According to r2SCAN, a Zn atom (bonded to 5 O at 1.95 to 2.31 Å) in low-density non-crystalline InGaZnO₄ (mass density 5.53 g/cm³) (quenched, defect-free, sample ID 2) (remark: such values missed their lab check; a learned potential made the glass) has an electric quadrupole interaction constant C_Q(⁶⁷Zn) of -22.7 MHz and an electric field gradient asymmetry parameter of 0.62.